Computed values

Calculations on thermal ALD of Al3Ti on Al-terminated Al3Ti(110) from Ti(N(CH3)2)4, then AlI3, then H2 (doses: 10 Pa for 2 s then 100 Pa for 10 s then 100 Pa for 10 s, with 5 s purges) with a mean-field microkinetic model on r2SCAN+rVV10//rev-vdW-DF2 (worse than guessing on published processes) (remark: this model missed its lab check; the model has no sink for the precursor's carbon, so any that stays limits growth; saturation is unsure, as dense layers rebuild the surface; no growth of Al3Ti, with solid TiC favoured; that may be false, as this functional puts deposition too far uphill) yield a net growth per cycle of aluminum at a deposition temperature of 100 °C of 0.00 atoms/nm² and a net growth per cycle of titanium at a deposition temperature of 100 °C of 0.00 atoms/nm².